According to PET-MAD-S 1.6 (machine-learned potential), Sn5C4Ge (Imm2) has a G_Hill of 63.76 GPa, an aggregate Young's modulus Y (VRH) of 159.9 GPa, a Poisson's ratio from the Hill-averaged bulk and shear moduli of 0.254, an empirically estimated Vickers hardness of 9.628 GPa, a polycrystalline P-wave velocity of 5.416 km/s and a polycrystalline transverse sound velocity of 3.111 km/s.
At the vdW-DF-C09 level, tetragonal CsKCdSe2 (P-4m2) (at the lattice parameters of CsKMgSe2) shows a G_Hill of 7.78 GPa, an aggregate Young's modulus Y (VRH) of 21.51 GPa, a C11 of 39.56 GPa, a C12 of 23.60 GPa and a C13 of 24.04 GPa.